DFT results

ordered W0.75Mo0.25B2 (space group P3m1, #156), oxygen incorporated on the boron sublattice (site 6 of 8), 3.12% O | PBE | unit cell dimension a: 3.021 angstrom | cell length c: 14.11 angstrom | mean dopant-site bond length (CN = 3): 2.061 angstrom | ΔV_atom/V_atom: 0.823 %
Al3GaP4 (space group P-43m) | rSCAN | maximum phonon frequency at Γ (simulation cell): 440.3 cm-1 | ΔE_mix vs. F-43m AlP and F-43m GaP: 1.786 meV/atom
Ba4KOSb3 (space group Fmmm, #69), lanthanum incorporated on the barium sublattice, 1 in 16 | r²SCAN+D3(BJ) (remark: doubtful: it includes the strain energy of another functional's geometry) | substitutional energy: 0.05 eV
Al3As2Sb (space group P3m1, #156) | r2SCAN | calculated E_g (direct): 1.212 eV